DFT results

1. CsK2ScV2O8 (space group P-3m1), -3% uniaxial strain along [11-20]: PET-OMat-S+D3(BJ) (machine-learned potential) V/N 16.1 Å3/atom
2. B1 InN: PBEsol (remark: doubtful) DOS at E_F 0.006 states/eV per atom